periclase (magnesium oxide), N_O–Hᵢ complex, net charge +1, Cs with pseudo-C3v symmetry / r²SCAN / bond length H-N (at the defect): 1.022 Å / distance H···O (to the nearest acceptor that the defect's H faces): 2.167 Å / net spin moment: 1 μB
wurtzite AlN in P63mc, Mg on Al's site next to interstitial H, charge 0, Cs symmetry / r²SCAN / bond length H-N (at the defect): 1.031 Å / distance H···N (to the nearest acceptor that the defect's H faces): 2.175 Å / net spin moment: 0 μB